## Ni(111) (clean surface), ordered monolayer of the thiol C6H6S (R-SH → RS* + ½ H2, R = phenyl), molecular coverage 4.81 nm⁻², 2 per periodic cell
rev-vdW-DF2 results
remark: not checked against measurements; uncertain by about 0.2 μB
change in spin moment of the ferromagnetic slab upon adsorption: -0.4 μB per molecule

## the reaction N2H4* → 2 NH2* on Rh(111) precovered with 1.9 (MeCp) per nm², 1.57 nm² cell
r²SCAN+rVV10//rev-vdW-DF2 results
remark: the same calculation in rev-vdW-DF2 missed its lab check on clean surfaces' barriers; the slab's lower magnetic state isn't used
activation barrier relative to the adsorbed reactant: 0.45 eV
reverse barrier referenced to the products adsorbed separately: 1.94 eV

## gaseous AlC15H34NO, the monomer of Al2(C7H16NO)2(tBu)4 (C7H16NO has SMILES CC(C)(C)NCCC[O-]), from the crystal with space group C2/c, 4 formula units per primitive cell, hypothetical packing copied from the Ga analogue, an ordered model of a disordered crystal
rev-vdW-DF2 results
dipole moment: 6.26 D

## yttrium oxide (Y2O3) (Ia-3), bixbyite (Ia-3), shear system (011)[100] with the other five stress components relaxed
RPBE results
remark: the same calculation in r2SCAN missed its lab check; earlier instabilities weren't tested
τ_ideal (true shear stress, first peak): 12.3 GPa

## SiI on Si-precovered (7.9 nm⁻²), Si-terminated TaSi2(10-12), slab cell with a surface area of 1.53 nm²
rev-vdW-DF2 results
remark: the surface itself rearranges
sum of net atomic Bader charges over the adsorbate: 0.03 e
work function shift upon adsorption: 0.03 eV
highest-frequency harmonic mode of the adsorbate: 431 cm^-1

## amorphous gallium-zinc oxide (5:1 Ga:Zn), O atom (bonded to 2 Ga and 1 Zn; to 3 Ga without the defect; 3.93 Å from the defect) at interstitial H (charge -1; as H on metal; nearest metals Zn at 1.7 Å, Ga at 1.7 Å, Zn at 2.5 Å, Ga at 2.9 Å and Ga at 3.1 Å)
LAK on r²SCAN geometries results
remark: such values missed their lab check; a learned potential made the glass; usually not the lowest form at this charge; the sign means little, as η is near 1
¹⁷O quadrupole coupling constant (C_Q): -3.64 MHz

## amorphous indium-gallium oxide (1:2 In:Ga), O atom (neighbours Ga at 1.83 Å (which has 4 O), Ga at 1.87 Å (5 O), In at 2.16 Å (6 O)), undefected host, quenched structure no. 5, broadening width 1 eV, energies corrected to reproduce the experimental peak in ZnO
r²SCAN with half a core hole results
remark: such values missed their lab check; a learned potential made the glass
O K-edge XANES onset energy at σ = 0.25 Mb: 532.84 eV
intensity-weighted mean energy of the O K-edge absorption (528–548 eV): 539.01 eV
position of the 1st of 3 absorption peaks at the O K edge: 535.4 eV
position of the 2nd of 3 oxygen K-edge absorption peaks: 537.4 eV
O K-edge absorption peak energy (3rd of 3 peaks): 539.5 eV

## amorphous oxide with a metal composition of In:Ga:Zn = 2:1:3, O atom (bonded to 2 In and 1 Zn at 1.97 to 2.15 Å), non-defective cell, melt-quench realization 4
LAK on r²SCAN geometries results
remark: such values missed their lab check; a learned potential made the glass
¹⁷O quadrupole coupling constant (C_Q): 2.76 MHz